Computed values

compound  symmetry  functional  magnetic moment per atom [Bohr magnetons per atom]
monoclinic La3AgMn4O12  P2  r2SCAN+U  0.70
monoclinic CsRuH2Cl8  C2/m  r2SCAN+rVV10  0.00
Cu2Fe3PdO8  R-3m  r2SCAN+U  0.00
tetragonal NaAgRhF6  P4_2nm  DFT-r2SCAN  0.11
Ca5In2Ge  I4/mcm  DFT-r2SCAN  0.00
orthorhombic La2MnInSe5  Cmc2_1  r2SCAN+rVV10  0.00
monoclinic Rb3CeP2S8  P2_1  r2SCAN+rVV10  0.07
K2NiRh3F12  R-3m  r2SCAN+U  0.06
Rb2NpBr6  P4/mnc  r2SCAN+U  0.00
trigonal Rb3Cu2FeCl9  P-3m1  r2SCAN+U  0.27
La12Co5Bi  Immm  DFT-r2SCAN  0.01
RbHgFe2Cl8  C2/m  r2SCAN+U+rVV10  0.75
orthorhombic La4SnGeN  Cmcm  DFT-r2SCAN  0.06
Na4(O2)F5  C2/m  DFT-r2SCAN  0.09
orthorhombic V6CuAl5  Immm  DFT-r2SCAN  0.00
tetragonal Sr3MnSnO7  I4mm  r2SCAN+U  0.00
MgV2O4  Cm  r2SCAN+U  0.00
cubic Eu2ScSbO6  Fm-3m  DFT-r2SCAN  1.40
tetragonal TiPdBi  I4/mmm  DFT-r2SCAN  0.37
monoclinic CaAc2RhO6  P2_1/c  DFT-r2SCAN  0.10
cubic Cs2LiNpBr6  Fm-3m  r2SCAN+rVV10  0.40
trigonal Ti3NbIn2N2  P3m1  DFT-r2SCAN  0.02
Cs2PbNp3S8  R3m  r2SCAN+rVV10  0.00
SrRh2Ir  R-3m  DFT-r2SCAN  0.07